{"compound": "orthorhombic TiGe2(010) on top of orthorhombic FeP2(001), coincidence cell 4", "method": "r2SCAN+rVV10", "shortest nearest-neighbor distance across the interface [Å]": 2.24, "interfacial dipole [eV]": -0.354}
{"compound": "orthorhombic Ni2Ge(001) on top of γ-Sr2GeSe4(010)", "method": "r2SCAN+rVV10", "shortest nearest-neighbor distance across the interface [Å]": 2.22, "interfacial dipole [eV]": 1.56}